Calculated properties

YAgGa (C2/m) by PBEsol => mean distance between the gallium site and the 10 closest atoms 2.956 angstrom